Computed values

SrSb2F12 (space group P-1) / r2SCAN+rVV10 / bulk modulus divided by modulus of rigidity: 1.55 / longitudinal wave velocity: 3.33 km/s / shear sound velocity: 1.96 km/s / Debye velocity: 2.17 km/s / T_Debye: 275 K / glass limit of κ_lat: 0.73 W/mK
Ga8Cu4La (space group I4/mmm) / DFT (r2SCAN) / ε″ (interband, 0.5 eV): 102 / ε″ (interband, 0.75 eV): 64 / ε″ (interband, 1 eV): 61 / ε″ (interband, 1.25 eV): 65 / ε″ (interband, 1.5 eV): 48 / ε″ (interband, 2 eV): 32
BiCa2K2P (space group P4mm) / r2SCAN shifted to the HSE06 gap+SOC / calculated absorption threshold measured from the band-gap energy: 0.29 eV / optical absorption edge at 10 μm⁻¹ (direct transitions only): 2.33 eV / linear absorption coefficient (direct transitions, 589 nm): 5.4 per μm / ideal solar conversion efficiency of a 0.5 micron thick PV cell without phonon-assisted absorption: 25.9 %
Ag3Ga6Al (space group P-3m1) / DFT (r2SCAN) / average Bader volume per Ag atom: 18.2 Å^3 / average Bader volume per Ga atom: 17.4 Å^3 / average Bader volume per Al atom: 12.4 Å^3
Mg3Ag3Sn (space group P63/m) / DFT (r2SCAN) / bare conduction-electron plasma energy Ep: 5.04 eV / lowest bare plasma energy over all polarisations: 4.93 eV / energy of the lowest plasmon mode: 10.45 eV / Q_LSP (−ε′/ε″) at 633 nm: 0.80 / solar absorptivity of the opaque material: 25 % / daylight transmission at 10 nm thickness: 16 %
Tb3CeRb4S8 (space group R-3m) / r2SCAN+rVV10 / Ce local moment (Tb 4f moments not included): 0.99 Bohr magnetons
U3CeTl2O12 (space group R-3m) / r2SCAN shifted to the HSE06 gap / optical absorption edge at 1 μm⁻¹ (direct transitions only): 3.76 eV / calculated absorption threshold measured from the band-gap energy: 0.24 eV / optical absorption edge at 10 μm⁻¹ (direct transitions only): 4.00 eV / linear absorption coefficient (direct transitions, 589 nm): 0.00 per μm / ideal solar conversion efficiency of a 0.5 micron thick PV cell without phonon-assisted absorption: 0.4 %
Ni5Mn (space group Amm2) / DFT (r2SCAN) / elastic stiffness C44: 86.4 GPa / elastic stiffness C55: 62.8 GPa / elastic stiffness C66: 72.0 GPa
TlLaSnBr6 (space group P-31c) / r2SCAN+rVV10 / energy offset between the first and second valence bands: 0.29 eV
RbAg2TcCl8 (space group P-1) / r2SCAN+rVV10 / formation energy from the elements: -1.09 eV/atom
BiAuCa2 (space group Fm-3m) / r2SCAN+rVV10 / pressure coefficient of the band gap dE_g/dP: 5.2 meV/GPa / calculated volume deformation potential of the band gap aV: -0.25 eV / calculated hydrostatic deformation potential of the lowest direct gap (dE/d ln V): -0.25 eV / bulk modulus under hydrostatic loading: 48.5 GPa
AlScY2O (space group P4/mmm) / DFT (r2SCAN) / ρλ product along the least favorable axis: 14.6 ×10⁻¹⁶ Ω m²